crystal  symmetry  system  method  remark  result
amorphous In-Zn oxide (In:Zn = 1:1)  -  Zn atom (with a share of the trapped electrons; neighbours O at 1.89, 2.02 and 2.09 Å; nearest metal In at 2.63 Å; 2.06 Å from the defect) at an O vacancy with one H 2.0 Å away (charge -1; as H on metal; the missing O was bonded to 1 In and 3 Zn; the metals nearest to the vacant site are In at 1.6 Å, Zn at 1.9 Å, Zn at 2.1 Å, Zn at 2.6 Å and Zn at 3.3 Å)  r²SCAN  such values missed their lab check; a learned potential made the glass; it may ionize in a larger cell; metals trap two of the electrons, and in HSE06 such forms are almost never as stable as charge +1  quadrupole coupling C_Q of ⁶⁷Zn -22.5 MHz; field-gradient asymmetry η 0.23
Pt₂Si  I4/mmm, No. 139  free-standing [110] nanowire (d = 0.8 nm), 18 atoms/cell, cell formula Pt₁₂Si₆  r²SCAN  -  mean change in bond length on relaxing from the ideal cut -1.8 %; largest distance between nuclei across the wire 6.8 Å
4H-SiC  -  beryllium–gallium complex (BeSi–GaSi), 4H polytype, charge -1, on the Si site with 4 C at 1.89 to 1.90 Å, atom: Be with 4 C at 1.82 to 2.20 Å, part of the defect  HSE06 ΔSCF on r²SCAN geometries  such values missed their lab check, which had only other elements; the ground state's spin is unsure  core-level Be 1s binding-energy shift (relative to Be on Si's site at charge -2) 0.89 eV
β-Ga₂O₃  -  magnesium–vacancy complex (MgGa–VGa), first Ga site 4-coordinate by O, mean 1.84 Å, second Ga site 6-coordinate by O, mean 2.00 Å, spin-only moments 2 μB (charge -2) and 1 μB (charge -3), charge -2 in a higher-lying local minimum  DD-r²SCAN  the pair isn't bound at some charges; an unsure charge correction; the host also self-traps holes; its two charges lie on unlike sites; such values missed their lab check  vertical emission energy if radiative (hole capture at charge -3) 1.27 eV; vertical photoionization energy (hole release from charge -2) 4.19 eV